Formula	Space group	System	Functional	Remark	Result
trigonal cesium sodium bismuth chloride	No. 164	-	r2SCAN+rVV10	-	magnetic moment 0.0 μB per atom
GaAs doped to 10^18.3 cm⁻³ with zinc, grown at 950 °C in 10^−1 bar of hydrogen with the anion chemical potential a fraction 0.6 of the way from the anion-poor to the anion-rich limit, and subsequently annealed at 475 °C	-	-	VASP (PBEsol with hybrid band edges)	in holes, at the solubility limit	log10 of the doping limit per cm³ 20.20
K2NiF4-type rubidium tetrafluorozincate	-	-	r2SCANh	-	formation energy -2.9 eV per atom
rhombohedral SrCaHg₂O₄	No. 166	-	DFT (LDA)	-	volume 18 Å³ per atom
cubic Ni₂₁Sn₂P₆	No. 225	-	DFT (r2SCAN)	-	volume 11 Å³ per atom
orthorhombic Pb₃Ti₇O₂₀	No. 65	-	r2SCAN+rVV10	-	volume 11 Å³ per atom
tetragonal Al₂TeO₆	No. 136	-	r2SCAN+rVV10	-	volume 10 Å³ per atom
spinel MgRh₂O₄	-	-	r2SCAN+rVV10	-	magnetic moment 0.0 μB per atom
orthorhombic Ac₂RuIn	No. 59	-	r2SCAN+rVV10	-	magnetic moment 0.0 μB per atom
⅔ CH3 + ⅓ Br on Si(111) at −2% strain	-	-	DFT-PBEsol	counted from the hydrogen-terminated face	added surface stress -0.348 N/m
tetragonal SrMg₂H₆	No. 123	-	DFT (r2SCAN)	-	binding energy of a hydrogen-like acceptor 165.01 meV; orbital radius of a hydrogen-like acceptor 5.0 Å; static permittivity that screens a point charge 8.8
1-micron-thick InP with 1E15/cm³ doping	-	-	diode avalanche simulation with ionisation coefficients from HSE06-matched PBE bands and PBE phonons	-	breakdown voltage 46.4 V
MoTe₂ containing 10^18.5 Nb atoms/cm³, grown at 800 °C and anion richness 0.6 (0 = anion-poor, 1 = anion-rich)	-	-	VASP (PBEsol with hybrid band edges)	-	log10 of the holes per cm³ 18.11; log10 of the solubility per cm³ 20.87; supersaturation -0.919 eV
monoclinic Ba₄Pd₁₁Cd₂	No. 12	-	DFT (r2SCAN)	-	volume 22 Å³ per atom
half-Heusler TiCoSb	F-43m	(100) surface, no spin	r2SCAN+rVV10	-	surface energy 2.4 J/m²
orthorhombic GaTeBr	No. 58	-	TASK	-	calculated band gap 3.1 eV